Simulation summary

Task: estimate the r²SCAN result for Na3FeCrV3O12 in Ia-3.
Answer: largest atomic moment 3.90 μB, magnetisation 0.10 T and lead of parallel spins over the best other order -13 meV per magnetic atom

Task: estimate the HSE06 result for ilmenite-type MgSnO3 in R-3, no. 148.
Answer: calculated least direct gap 4.73 eV and calculated band gap with spin-orbit coupling 4.52 eV
In experiments on MgSnO3 (phase not stated), the optical gap is 3.38 eV (film, direct allowed, spray-deposited from 1:1 Mg:Sn solution, annealed at 500 C, Tauc plot).

Q: What does r²SCAN give for Ti3Co4Cu in R-3m, no. 166?
A: The calculated band gap is 0.00 eV.

Q: What does G0W0 with spin-orbit coupling give for LiScHf4Zr15O39 in P1?
A: The calculated band gap is 2.66 eV.